Calculated properties

crystal	symmetry	method	remark	result
BaSr$_2$CaSb$_2$O	I4mm, no. 107	r2SCAN and r2SCAN+rVV10	signs depend on the cell's orientation	electronic EO coefficient r$_{33}$^el 1.28 pm/V; electronic EO coefficient r$_{13}$^el -0.80 pm/V; electronic EO coefficient r$_{51}$^el -0.85 pm/V
barium platinum zirconium oxide (Ba$_3$Pt$_2$ZrO$_9$)	P6$_3$/mmc, no. 194	r2SCAN	-	low-frequency dielectric constant 20.4
vanadium fluoride (V$_2$F$_7$)	C2/c, no. 15	HSE06	-	ε$_∞$ 2.31; index of refraction (n) 1.52; linear birefringence 0.027; electronic zero-frequency reflectivity R(0) 0.043; α$_e$ 9.36 Å³ per formula unit
ordered MgTe$_{0.25}$Se$_{0.75}$	R3m, no. 160	r2SCAN+rVV10	-	average second-order on-site IFC of Mg atoms 93 N/m; average second-order on-site IFC of Te atoms 112 N/m; average second-order on-site IFC of Se atoms 106 N/m